Computed values

compound, space group, method, remark, result
GaAlNSb, Pmn21, r²SCAN, doubtful: it relaxed to a cell whose proportions differ from the given one's by over 8%, V/N 19 Å³/atom
Ca₃MgF₈, Immm, GGA-PBEsol, without LO-TO splitting, ω_max(Γ) 461 1/cm